DFT results

## surface reaction RhF(ads) → Rh(ads) + F(ads) on Rh(111)
rev-vdW-DF2 results
breaking Rh-F bond distance at the TS: 3.62 Å
absolute value of the transition-state imaginary frequency, frozen slab: 78 cm-1
q_Bader(ads) at the TS: -0.55 e
ZPE correction to Ea,fwd: -0.02 eV

## LaCu2 (#191), orientation-averaged, single crystal, diffuse surface scattering (p = 0)
r2SCAN + a Boltzmann size-effect model results
remark: not checked against measurements; its bulk resistivity comes from a calculation that missed its lab check
resistivity of a 5 nm wide square wire at 295 K: 43.7 μΩ·cm
resistivity of a 10 nm wide square wire at 295 K: 31.5 μΩ·cm
resistivity of a 20 nm wide square wire at 295 K: 25.5 μΩ·cm
resistivity of a 50 nm wide square wire at 295 K: 22.1 μΩ·cm

## Zr (#194), N hopping between interstitial positions, slowest diffusion direction, almost isotropic
RPBE + harmonic transition-state theory on rescaled r2SCAN geometries and vibrations results
remark: the same calculation in r2SCAN missed its lab check on diffusivities
log10 diffusivity (m²/s, T = 100 °C): -36.1
log10 diffusivity (m²/s, T = 400 °C): -22.7
log10 diffusivity (m²/s, T = 800 °C): -16.5
Arrhenius activation energy Ea of diffusion at 400 °C: 2.22 eV
base-10 logarithm of the Arrhenius prefactor for diffusion in m²/s at 400 °C: -6.0

## LiMgPdSb (#216), r2SCAN lattice parameters and atomic positions
r2SCAN + Boltzmann transport with a constant mean free path results
remark: this method missed its lab check; the lattice has imaginary phonons at 295 K in one or more functionals; the bands' parts of the mean Hall coefficient nearly cancel, so unequal scattering could change even its sign
Hall carrier concentration nH at 295 K (from the magnitude of the mean RH): 0.804 ×10²² cm⁻³
ratio of Hall mobility to mean free path (in nm) at 295 K: 1.24 cm² V⁻¹ s⁻¹

## an isolated pair of neutral Rh and Bi atoms, lowest electronic state found
scalar-relativistic r2SCAN results
energy of the next electron configuration found above the lowest at 0.5 Å separation: 0.52 eV
energy of the next electron configuration found above the lowest at 0.7 Å separation: 0.89 eV
energy of the next electron configuration found above the lowest at 0.8 Å separation: 0.95 eV
energy of the next electron configuration found above the lowest at 0.9 Å separation: 0.57 eV
energy of the next electron configuration found above the lowest at 1 Å separation: 0.78 eV
energy of the next electron configuration found above the lowest at 1.1 Å separation: 0.56 eV

## clean wurtzite ZnO(10-10) surface, reaction Zn* + 2 HCl(g) + 2 PEt3(g) → Zn vacancy holding 2 H + ZnCl2(PEt3)2(g) at a top Zn atom (originally bonded to 3 O), periodic surface cell, 1.34 nm² in area
ωB97M-V//r2SCAN+rVV10 results
remark: not checked against measurements
overall reaction energy, normalized per atom removed: -3.51 eV

## hydrogen transfer from adsorbed CH2CCH2 to the N-terminated ε-TaN(10-11) surface to form adsorbed CH2CCH
rev-vdW-DF2 results
remark: this method missed its lab check
activation energy from the adsorbed reactant: 0.45 eV
ETS relative to the gas-phase reactant: -2.99 eV

## clean TiN(100), C atom (bonded to H, 2 C and Hf; one of 5 alike) of intact adsorbed HfCp(NMe2)3, surface concentration Γ = 0.86 nm⁻²
r2SCAN ΔSCF on r2SCAN+rVV10 geometries results
remark: not checked against measurements; the hole is probably overscreened in this small cell; a charge-transfer final state, so the main line may lie higher
core-level C 1s binding-energy shift (relative to C bonded to H, 2 C and Hf in gaseous HfCp(NMe2)3, after adding the adsorbate-free surface's work function): -1.64 eV
final-state (screening) part of the C 1s shift (relative to C bonded to H, 2 C and Hf in gaseous HfCp(NMe2)3, after adding the adsorbate-free surface's work function): -1.83 eV

## gaseous SnO(OH)2⁻, doublet, anion of: dihydroxooxotin
ωB97X-D3(BJ) results
stockholder (Hirshfeld) charge on Sn: 0.28 e
Hirshfeld (stockholder) charge of the terminal O directly attached to the central Sn: -0.58 e
q_min (Hirshfeld, one OH ligand): -0.35 e
highest charge on one hydroxyl ligand from Hirshfeld population analysis: -0.34 e
spin population (Hirshfeld) of the tin atom: 0.43
Hirshfeld spin population of the monatomic O ligand on the central Sn: 0.44

## HF-induced splitting of Zr(OH)3-OZr(OH)3 (ZrO2 model cluster) at its Zr–O bond under aqueous conditions, explicit solvation by 3 further H2O, 1 mol dm⁻³ etchant, mechanism in which the metal first coordinates the new ligand
ωB97M-V/C-PCM//B3LYP-D4 results
remark: this method missed its lab check; the metal has fewer neighbors than in many solids, so may react far more easily than its film; the metal may hold too few waters; ωB97M-V's barriers on metals are below measured ones; forms with a further bridge, which can be much lower, were left out
Gibbs free energy barrier at 25 °C (largest rise from the reactants or any preceding minimum): 66.2 kJ mol⁻¹
log10 of the reaction rate per bond in 1/s from the Eyring equation at 25 °C with 1 M etchant: 1.2

## single Ru adatom at a B step (with a triangular microfacet) of Ru(0001), with Mn in every third edge site
transition-state theory on r2SCAN+rVV10 with PBEsol's prefactor results
remark: this method missed its lab check on barriers; the program warned about an electronic state; functionals disagree on its spin; the added element's arrangement is assumed
ledge-diffusion hop rate per path along the step bottom at 25 °C: 0.00043 s⁻¹
ledge-diffusion hop rate per path along the step bottom at 100 °C: 0.56 s⁻¹
ledge-diffusion hop rate per path along the step bottom at 250 °C: 2000 s⁻¹
ledge-diffusion hop rate per path along the step bottom at 400 °C: 190000 s⁻¹

## interstitial H at the (101) twin boundary in C54 TiSi2, most stable site, one solute atom per 0.80 nm², with a the shortest axis and c the longest
r2SCAN meta-GGA results
distance between the hydrogen solute and its closest silicon neighbor: 1.79 Å
distance between the hydrogen solute and its closest titanium neighbor: 1.84 Å
QTAIM charge of the H solute: -0.67 e
Voronoi atomic volume of segregated H: 8.1 Å^3

## isolated HfO2(111) slab of 5 cation planes built from the cubic P-43m phase, at -6% biaxial strain, bare, held to its symmetry
one-shot HSE06 on r2SCAN+rVV10 orbitals and geometries results
remark: not checked against measurements
E_rel of the parent bulk at equal strain (ref. unstrained bulk m-phase, P21/c): 334.0 meV per cation

## Co at the coincidence heterointerface formed by Ta-terminated trigonal Ta2N(0001) and Cu(111), area per solute 0.72 nm², supercell with 13:9 surface cells, rotation angle 13.9°, in-plane strains in Ta2N of -1.2% and -1.2%
r2SCAN meta-GGA results
remark: this method missed its lab check; an idealized interface, with no sites tried inside the Ta2N; the conductor would break within itself first
change in Griffith work of interfacial separation per solute atom (Rice-Wang, negative if embrittling), solute on the Ta2N fracture surface: 0.08 eV
change in interfacial work of separation ΔW_sep per area, solute on the Ta2N side after fracture: 0.02 J/m^2

## free pair of neutral neon and osmium atoms, lowest state found, impact parameter b = 0, vs. Ecm
scalar-relativistic LDA results
remark: not checked against measurements; lacks spin-orbit coupling, which matters here
r_min(E = 1 eV): 2.006 Å
r_min(E = 3 eV): 1.721 Å
r_min(E = 10 eV): 1.442 Å
r_min(E = 30 eV): 1.204 Å
r_min(E = 100 eV): 0.948 Å

## surface reaction C5H4(C2H5)* → cyclo[C(CHCH3)CHCHCHCH]* + H* on the (0001) facet of Co
harmonic transition-state theory on rev-vdW-DF2 results
remark: this method missed its lab check on barriers
200 °C forward rate constant, log10(k/s⁻¹): 9.5
300 °C forward rate constant, log10(k/s⁻¹): 10.0
400 °C forward rate constant, log10(k/s⁻¹): 10.5
common logarithm of the rate constant of the back reaction in s⁻¹ per site, at 300 °C and unit coverages: 7.8